1. tetragonal Al₂B₃N₅ [I-4m2], +2% biaxial strain in the (100) plane: HSE06+BSE binding energy of the lowest direct exciton 0.358 eV, refractive index at 589 nm with excitons 2.128
2. Li5AlO4 [P2/m]: G0W0+BSE binding energy of the lowest direct exciton 0.998 eV, energy of the lowest bright exciton 7.039 eV, refractive index at 589 nm with excitons 1.730
3. cubic calcium fluoride [Fm-3m]: G0W0+BSE binding energy of the lowest direct exciton 1.320 eV, energy of the lowest bright exciton 9.753 eV, refractive index at 589 nm with excitons 1.521 [measured: exciton binding energy 1 eV (single crystal, from exciton peak to conduction band bottom, spectra accuracy about 0.6 eV, X-ray emission/quantum yield spectra), refractive index 1.434 (fluorite, visible light)]
4. ceria (CeO2) [Fm-3m], +1% biaxial strain in the (001) plane: HSE06+BSE (remark: doubtful) binding energy of the lowest direct exciton 0.432 eV, energy of the lowest bright exciton 3.136 eV, refractive index at 589 nm with excitons 2.775 [measured: unstrained CeO2 (Fm-3m): refractive index 2.33 (mean index)]
5. monoclinic aluminum niobate, +3% uniaxial strain along [010]: HSE06+BSE binding energy of the lowest direct exciton 1.108 eV, energy of the lowest bright exciton 4.340 eV, refractive index at 589 nm with excitons 2.093
6. monoclinic AlBN₂ [Cm]: HSE06+BSE binding energy of the lowest direct exciton 0.404 eV, energy of the lowest bright exciton 4.410 eV, refractive index at 589 nm with excitons 2.327
7. NaInHfF6 [P312]: HSE06+BSE binding energy of the lowest direct exciton 0.967 eV, energy of the lowest bright exciton 4.338 eV, refractive index at 589 nm with excitons 1.752
8. SrCaZn2Cl8 [I-4], +5.4% shear strain between [001] and [110]: HSE06+BSE binding energy of the lowest direct exciton 0.675 eV, energy of the lowest bright exciton 5.261 eV, refractive index at 589 nm with excitons 1.908
9. triclinic Al₂SeSBr₂ [P-1], on the lattice of Al2SeSCl2: HSE06+BSE binding energy of the lowest direct exciton 0.581 eV, refractive index at 589 nm with excitons 2.209
10. rhombohedral AgNaF₆ [R-3], +2% uniaxial strain along [1-100]: G0W0+BSE binding energy of the lowest direct exciton 3.805 eV
11. orthorhombic calcium peroxide [Cmcm]: HSE06+BSE binding energy of the lowest direct exciton 2.756 eV
12. trigonal magnesium orthotitanate [P-3m1], +4.5% shear strain between [1-100] and [0001]: HSE06+BSE binding energy of the lowest direct exciton 1.926 eV, energy of the lowest bright exciton 4.461 eV, refractive index at 589 nm with excitons 1.919 [measured: unstrained Mg2TiO4 (cubic, Fd-3m): refractive index 1.959 (at 589 nm)]